Task: estimate the r2SCAN+rVV10 result for wurtzite Al0.75Sc0.25N doped with Si (6.25% of cation sites), charge-compensated by cation vacancies (2.08% of cation sites) (Al32Sc12Si3N48 SQS (one configuration), (0001) film strained biaxially by +2%, homogeneous +P to -P or reverse switching through the layered hexagonal structure) (remark: this method missed its lab check; real films switch at far lower fields).
Answer: homogeneous-switching coercive field from the path's steepest slope, forward 18.8 MV/cm and intrinsic switching field from the maximum slope of the energy path, backward 19.5 MV/cm

Task: estimate the r²SCAN result for polar orthorhombic (Pca21) Hf0.5Zr0.5O2 with Lu on 6.25% of the cation sites and compensating vacancies on 1.56% of the O sites ((111) film at -2% biaxial strain, one quasi-random Hf15Zr15Lu2O63 cell, uniform polarization reversal with oxygen crossing the cation planes, through Pbcm) (remark: the same calculation in r2SCAN+rVV10 missed its lab check; real films switch at far lower fields).
Answer: homogeneous-switching coercive field from the path's steepest slope, forward 16.9 MV/cm and intrinsic switching field from the maximum slope of the energy path, backward 15.7 MV/cm

Task: estimate the LDA result for Be-substituted polar orthorhombic HfO2 with Be on 3.12% of cation sites and 1.56% of the O sites vacant to compensate it ((001) film, -2% biaxial strain, Hf31BeO63 SQS cell, homogeneous polarization switching via the tetragonal phase) (remark: the same calculation in r2SCAN+rVV10 missed its lab check; the tetragonal structure is distorted; real films switch at far lower fields).
Answer: homogeneous-switching coercive field from the path's steepest slope, forward 16.7 MV/cm and intrinsic switching field from the maximum slope of the energy path, backward 16.5 MV/cm

Task: estimate the r²SCAN result for La-substituted polar orthorhombic ZrO2 with La on 6.25% of cation sites and 1.56% of the O sites vacant to compensate it ((001) film, +1% biaxial strain, Zr30La2O63 SQS cell, homogeneous polarization switching via the tetragonal phase) (remark: the same calculation in r2SCAN+rVV10 missed its lab check; the tetragonal structure is distorted; real films switch at far lower fields).
Answer: homogeneous-switching coercive field from the path's steepest slope, forward 13.1 MV/cm and intrinsic switching field from the maximum slope of the energy path, backward 6.9 MV/cm

Task: estimate the LDA result for Ce-substituted Pca2₁ ZrO2, 12.5% of cation sites ((001) film, +2% biaxial strain, Zr28Ce4O64 SQS cell, homogeneous polarization switching with polar and spacer layers interchanged) (remark: the same calculation in r2SCAN+rVV10 missed its lab check; real films switch at far lower fields).
Answer: homogeneous-switching coercive field from the path's steepest slope, forward 19.1 MV/cm and intrinsic switching field from the maximum slope of the energy path, backward 19.0 MV/cm

Task: estimate the r²SCAN result for polar orthorhombic (Pca21) ZrO2 ((011) film at +3% biaxial strain, uniform polarization reversal with oxygen crossing the cation planes, through Pbcm) (remark: the same calculation in r2SCAN+rVV10 missed its lab check; real films switch at far lower fields).
Answer: homogeneous-switching coercive field from the path's steepest slope, forward 13.3 MV/cm and intrinsic switching field from the maximum slope of the energy path, backward 13.3 MV/cm

Q: What does r2SCAN+rVV10 give for polar orthorhombic (Pca21) Hf0.5Zr0.5O2 with N on 3.12% of the anion sites and F on 3.12% of the anion sites (stress-free, one quasi-random Hf16Zr16O60N2F2 cell, uniform polarization reversal with oxygen crossing the cation planes, through Pbcm) (remark: this method missed its lab check; real films switch at far lower fields)?
A: The homogeneous-switching coercive field from the path's steepest slope, forward is 17.4 MV/cm and the intrinsic switching field from the maximum slope of the energy path, backward is 16.9 MV/cm.

Q: What does LDA give for Hf0.5Zr0.5O2:(Al,W) in the polar Pca2₁ phase, on 6.25% and 3.12% of cation sites respectively (stress-free, one Zr15Hf14Al2WO64 SQS, homogeneous ferroelectric reversal along the tetragonal-mediated path) (remark: the same calculation in r2SCAN+rVV10 missed its lab check; the tetragonal structure is distorted; real films switch at far lower fields)?
A: The homogeneous-switching coercive field from the path's steepest slope, forward is 8.6 MV/cm and the intrinsic switching field from the maximum slope of the energy path, backward is 10.4 MV/cm.